According to PBEsol+DMFT, FePb4 in P4/mcc, tetragonal has a largest lasting moment of a d shell in the paramagnet of 1.714 μB, a largest instantaneous moment of a d shell of 2.310 μB and a mass enhancement of the quasiparticles of 3.410. According to hybrid DFT (HSE06), AuSbTe in C2/c, monoclinic has a calculated band gap of 0.78 eV.